First-principles data

crystal	theory	remark	work function of the parted electrode [eV]	unrelaxed work of separation [J/m²]
crystalline W3TaN4 on amorphous Al2O3	r²SCAN	a learned potential made the glass	5.058	1.256